Calculated properties

We ran optB88-vdW on HfSiCSn [P3m1] (remark: doubtful: it includes the strain energy of another functional's geometry) and found that its E_f is 0.51 eV per atom.
We ran DFT-PBEsol on Li4TiS4 [I-42m] and found that its E_f is -1.33 eV per atom.
We ran MACE-MPA-0 (machine-learned potential) on YLuH4 [P4/nmm] (2 + 2 superlattice) and found that its E_f is -0.76 eV per atom.
We ran DFT-HSE06 on hexagonal ZrO [P-62m] and found that its E_f is -2.79 eV per atom.
When Lu5TlWO12 [P1] is calculated with DFT-PBEsol, the E_f is -2.98 eV per atom.
When Sc5YN6 [P2/m] is calculated with DFT-r2SCAN, the E_f is -2.15 eV per atom.
We ran MACE-MPA-0 (machine-learned potential) on AlIn2AuO6 [P-1] and found that its E_f is -1.61 eV per atom.
When Ti2ZnPb [P4/mmm] is calculated with DFT-r2SCAN, the E_f is -0.13 eV per atom.